## Pb3GeO5 (I4/mcm)
SevenNet-l3i5 (machine-learned potential) results
lowest zone-centre optic mode frequency (negative when imaginary): -147.6 cm^-1

## TiSiO₄ (C2, No. 5)
DFT-PBEsol results
remark: doubtful
electron band mass: 5.95 mₑ

## K₂Co₂Ta₄O₁₃ (C2/m, No. 12)
PBE+U results
largest single-site spin moment (m_max): 2.730 Bohr magnetons

## GaAl2As3 (I-4m2), +2% uniaxial strain along [001]
GFN1-xTB (tight binding) results
E_strain: 1.434 meV atom⁻¹
stress along the uniaxial loading direction (positive for tension): 1.042 GPa